compound; symmetry; case; theory; remark; result
ZrReSe4; C2/m; -; rVV10; -; lowest zone-center optical phonon frequency (negative if imaginary) -47.67 cm⁻¹
NaMgCuF6 (sodium magnesium copper fluoride); P312, No. 149; (11-20) surface, 10.3 Å thin film; DFT-r2SCAN; doubtful: the run may have ended in a false, metastable or unconverged electronic or spin state; magnetization M 0.11 μB per atom
Zr2Co3Al intermetallic; P6_3/mmc, No. 194; (10-10) surface, 13.1 Å thin film; HSE03; -; work function 3.69 eV
Fe3Ge (iron germanide); Pm-3m, No. 221; silver replacing germanium, 12.5% Ag substitution; HSE03; -; "density of electronic states g(E) within roughly 0.4 eV on either side of the Fermi level 0.494 states/eV per atom; spin polarization around the Fermi energy -49.16 %; net magnetic moment of the simulation cell (spin only) 69.23 μB; largest local spin magnetic moment μ_spin 3.084 μB"